Calculated properties

Task: estimate the PBEsol result for tetragonal Pb2HfRuO6 (space group I4/m).
Answer: N(E) within ~0.2 eV of EF 0.302 states/eV per atom, degree of spin polarisation around EF -84.89 % and maximum local spin moment 1.350 Bohr magnetons

Task: estimate the PBEsol result for rhombohedral RuCo3Si4 (space group R3) (biaxial ε∥ = +3%, (0001) plane).
Answer: N(E) within ~0.2 eV of EF 0.756 states/eV per atom and maximum local spin moment 0.002 Bohr magnetons

Q: What does SCAN give for hexagonal Pd4GeTi (space group P-6m2) (at 3 GPa)?
A: The N(E) within ~0.2 eV of EF is 0.663 states/eV per atom.

Task: estimate the PBEsol result for tetragonal Fe5Pt3Ni2 (space group P4/mmm) (uniaxial strain ε = +0.75% along [100]).
Answer: N(E) within ~0.2 eV of EF 0.716 states/eV per atom, degree of spin polarisation around EF -47.42 %, maximum local spin moment 2.777 Bohr magnetons, total energy per atom referenced to zero strain 0.617 meV/atom and applied uniaxial stress (σ > 0 for tension) 2.191 GPa

Q: What does r2SCAN+rVV10 give for hexagonal PtSi (space group P6_3mc)?
A: The N(E) within ~0.2 eV of EF is 0.304 states/eV per atom, the mean Fermi velocity ⟨vF⟩ is 9.855 10⁵ m/s and the energy relative to the Pnma phase is 314.9 meV/atom.

Q: What does rev-vdW-DF2 give for 1T-NiTe2 (space group P-3m1)?
A: The N(E) within ~0.2 eV of EF is 0.561 states/eV per atom, the mean Fermi velocity ⟨vF⟩ is 5.773 10⁵ m/s, the polarization-averaged intraband plasma energy is 5.245 eV, the unscreened plasma energy in the basal plane is 5.346 eV, the c-axis unscreened plasma energy is 5.035 eV and the directionally averaged resistivity–mean free path product is 12.40 10⁻¹⁶ Ω m².

Task: estimate the PBE result for rhombohedral TaWC2 (space group R-3m).
Answer: N(E) within ~0.2 eV of EF 0.380 states/eV per atom and mean Fermi velocity ⟨vF⟩ 7.353 10⁵ m/s

Q: What does PBEsol give for rhombohedral SnPbGe2 (space group R3m) (uniaxial strain ε = +1% along [0001])?
A: The N(E) within ~0.2 eV of EF is 0.139 states/eV per atom.

Q: What does PBEsol give for orthorhombic PtCoB2 (space group Pmn2_1)?
A: The N(E) within ~0.2 eV of EF is 0.406 states/eV per atom.

Task: estimate the PBE+D3 result for Ag4In (space group P-6m2) (+3.6% biaxial strain in the (0001) plane).
Answer: N(E) within ~0.2 eV of EF 0.260 states/eV per atom

Task: estimate the r2SCAN result for tetragonal HfNb4N5 (space group I4/mmm) (at 3 GPa).
Answer: N(E) within ~0.2 eV of EF 0.346 states/eV per atom

Q: What does PBEsol give for monoclinic Cu3PS4 (space group Pm) (biaxial ε∥ = +0.8%, (001) plane)?
A: The N(E) within ~0.2 eV of EF is 0.387 states/eV per atom and the total energy per atom referenced to zero strain is 0.958 meV/atom.

Q: What does PBE give for rhombohedral CoAuGa2Al2 (space group R-3m)?
A: The N(E) within ~0.2 eV of EF is 0.516 states/eV per atom.

Task: estimate the LDA result for orthorhombic PdNi3Si4 (space group Amm2).
Answer: N(E) within ~0.2 eV of EF 0.275 states/eV per atom

Task: estimate the PBE result for tetragonal Ba2FeTaO6 (space group P4/mmm) (biaxial ε∥ = +3%, (001) plane) (remark: not the ground state).
Answer: N(E) within ~0.2 eV of EF 0.233 states/eV per atom, degree of spin polarisation around EF -51.61 %, maximum local spin moment 3.702 Bohr magnetons and average in-plane stress (σxx + σyy)/2 (tensile > 0) 7.348 GPa

Task: estimate the AM05 result for monoclinic Ta3NiSi4 (space group Pm).
Answer: N(E) within ~0.2 eV of EF 0.436 states/eV per atom

Q: What does SCAN give for rhombohedral RuNiSi4 (space group R-3m)?
A: The N(E) within ~0.2 eV of EF is 0.342 states/eV per atom.

Task: estimate the r2SCAN result for tetragonal Co2Cu (space group I4/mcm).
Answer: N(E) within ~0.2 eV of EF 0.898 states/eV per atom, degree of spin polarisation around EF -68.57 % and maximum local spin moment 1.917 Bohr magnetons

Task: estimate the LDA result for rhombohedral Ti2Ru4PtAl3 (space group R3m) (uniaxial strain ε = +1.5% along [0001]).
Answer: N(E) within ~0.2 eV of EF 0.348 states/eV per atom, total energy per atom referenced to zero strain 2.730 meV/atom and applied uniaxial stress (σ > 0 for tension) 4.241 GPa

Q: What does PBEsol give for bcc Mo?
A: The N(E) within ~0.2 eV of EF is 0.618 states/eV per atom, the mean Fermi velocity ⟨vF⟩ is 7.958 10⁵ m/s, the G_VRH is 125.4 GPa, the Young's modulus (Voigt–Reuss–Hill average) is 327.4 GPa, the elastic tensor component C11 is 494.8 GPa and the elastic tensor component C12 is 173.4 GPa.
When it is measured, the shear modulus is 117 GPa (297 K), the Young's modulus is 330 GPa (annealed), the C11 is 460 GPa (bcc, single crystal, 298 K) and the C12 is 176 GPa (bcc).

Q: What does PBE give for tetragonal Ba2AsNbO6 (space group P4/mmm)?
A: The N(E) within ~0.2 eV of EF is 0.063 states/eV per atom.

Q: What does PW91 give for trigonal RhAgCu (space group P3m1)?
A: The N(E) within ~0.2 eV of EF is 0.865 states/eV per atom.

Q: What does r2SCAN give for rhombohedral ordered Ge0.5Sn0.5MoTe3 (space group R3) (biaxial ε∥ = -1.5%, (0001) plane)?
A: The N(E) within ~0.2 eV of EF is 0.453 states/eV per atom, the degree of spin polarisation around EF is 66.92 % and the maximum local spin moment is 2.215 Bohr magnetons.

Task: estimate the PBEsol result for monoclinic ordered PdGe0.5Si0.5 (space group P2_1/m) (+2.4% biaxial (001) strain at constant perpendicular cell length).
Answer: N(E) within ~0.2 eV of EF 0.255 states/eV per atom, total energy per atom referenced to zero strain 17.16 meV/atom and average in-plane stress (σxx + σyy)/2 (tensile > 0) 7.196 GPa

Q: What does WC give for orthorhombic MoAg (space group Cmmm) (biaxial ε∥ = -1.2%, (010) plane)?
A: The N(E) within ~0.2 eV of EF is 0.703 states/eV per atom and the mean Fermi velocity ⟨vF⟩ is 5.667 10⁵ m/s.

Q: What does r2SCAN give for tetragonal CuO (space group P4_2/mmc) (+4.5% [110]/[001] shear strain)?
A: The N(E) within ~0.2 eV of EF is 0.552 states/eV per atom, the mean Fermi velocity ⟨vF⟩ is 2.960 10⁵ m/s, the total energy per atom referenced to zero strain is 0.690 meV/atom and the shear stress component is 0.471 GPa.

Q: What does PBEsol+U give for PbSc2SnO6 (space group P4/mmm)?
A: The N(E) within ~0.2 eV of EF is 0.737 states/eV per atom.

Task: estimate the PBE result for Zr3MoN4 (space group P-6m2).
Answer: N(E) within ~0.2 eV of EF 0.580 states/eV per atom

Q: What does r2SCAN give for monoclinic PdAuSn6Bi2 (space group P2) (remark: doubtful)?
A: The N(E) within ~0.2 eV of EF is 0.361 states/eV per atom.

Task: estimate the PBE result for trigonal CrMnBi2 (space group P-3m1).
Answer: N(E) within ~0.2 eV of EF 0.506 states/eV per atom, mean Fermi velocity ⟨vF⟩ 5.146 10⁵ m/s, degree of spin polarisation around EF 27.48 % and maximum local spin moment 3.664 Bohr magnetons

Task: estimate the PBEsol result for tetragonal SrNi2Ge2 (space group I4/mmm) (at 9 GPa).
Answer: N(E) within ~0.2 eV of EF 0.656 states/eV per atom

Q: What does WC give for B2 ScRu (space group Pm-3m)?
A: The N(E) within ~0.2 eV of EF is 0.973 states/eV per atom and the mean Fermi velocity ⟨vF⟩ is 4.951 10⁵ m/s.